Simulation summary

formula  space group  case  theory  remark  result
monoclinic ordered PtCoGe0.5Si1.5  Pm  -  MACE-MPA-0 (machine-learned potential)  -  K0 177 GPa
monoclinic Ga3AsSb2  Cm  -  HSE06 hybrid DFT  -  computed Eg 0.0 eV
trigonal PbAs  P-3m1  -  PET-OMat-S (machine-learned potential)  doubtful: it includes the strain energy of another functional's geometry  formation enthalpy 0.2 eV/atom
LiLa2FeO6  R-3  -2% biaxial strain in the (11-20) plane  HSE06 hybrid DFT  not the ground state  hole eff. mass (directional harmonic avg.) 1.316 m_0; largest atomic spin magnetic moment 2.677 Bohr magnetons; strain energy 7.639 meV per atom; average in-plane stress (tensile positive) -5.750 GPa
tetragonal VMoNi8  P4/m  ε_[100] = -1.6%, uniaxial  AM05  -  density of states within about 0.2 eV of the Fermi energy 1.193 states/eV per atom
SnPb7Se4Te4  Pm  -1.6% biaxial strain in the (010) plane  GFN1-xTB (tight binding)  -  volume per atom 27 Å^3/atom
monoclinic Ir6Pt  C2/m  -  MACE-MPA-0 (machine-learned potential)  -  K0 404 GPa
trigonal Hf2TiSSe5  P3m1  under biaxial strain of +1.5% in the (0001) plane, other dimensions fixed  DFT-LDA  doubtful: the gap is so narrow that the bands may be crossed or inverted  computed minimum direct energy gap 0.197 eV
NiRuAl3  I4mm  -  PET-OMat-S (machine-learned potential)  -  energy relative to the Cmmm ordering -54.84 meV per atom
monoclinic Sb7O5F11  C2  P = 2.5 GPa  HSE06 hybrid DFT  -  computed Eg 4.9 eV
B20 CoSi  P213  (110) in-plane biaxial strain of -1.5%  N12  -  strain energy 6.647 meV per atom; average in-plane stress (tensile positive) -6.498 GPa
PtN2O2  R-3m  -  vdW-DF-cx  -  computed minimum direct energy gap 2.170 eV
monoclinic NaHSe  P21/m  -  PET-MAD-S 1.6 (machine-learned potential)  -  lowest optical-branch frequency at the BZ center (negative for an imaginary mode) 53.10 cm^-1
Ni5AgCu4In2  Cm  -  r2SCAN meta-GGA  -  theoretical density 9.524 g/cm³; average nearest-neighbor distance 2.537 Å; a-axis lattice constant 13.96 Å; lattice parameter b 4.263 Å; c 5.669 Å; ∠(a, c) of the conventional cell 113.8 degrees
orthorhombic ordered YSc0.5In0.5N2  Pmmm  with the lattice vectors of Y2ScGaN4  r2SCAN meta-GGA  -  hole eff. mass (directional harmonic avg.) 0.390 m_0
orthorhombic Nb3W  Immm  -  r2SCAN meta-GGA  -  theoretical density 11.03 g/cm³; average nearest-neighbor distance 2.793 Å; a-axis lattice constant 3.252 Å; lattice parameter b 4.607 Å; c 9.292 Å; ⟨d⟩ from the Nb site to its 8 NNs 2.837 Å